Calculated properties

m-HfO<sub>2</sub>(-111) fluorinated to 18.3 F atoms/nm², one impact of a neutral 50 eV Ar atom, 75° off-normal incidence, trajectory 0.66 Å from F sitting 1.8 Å above the top and 1.29 Å from F sitting 1.0 Å above the top, 0 K substrate, depths referenced to the uppermost host atom, positive downward, negative above it
functional: r2SCAN molecular dynamics
remark: one trajectory, not a mean
gain in potential energy (at 26 fs): 0.12 eV
gain in potential energy (at 30.1 fs): 0.22 eV
gain in potential energy (at 46.9 fs): 1.67 eV
gain in potential energy (at 54.7 fs): 10.91 eV
gain in potential energy (at 61.7 fs): 4.02 eV
gain in potential energy (at 77.5 fs): 6.19 eV